Computed values

ordered Ta0.5Nb0.5C [C2/m, No. 12] | PET-OMAD-S (machine-learned potential) | lowest zone-centre optic mode frequency (negative when imaginary) 141.1 cm-1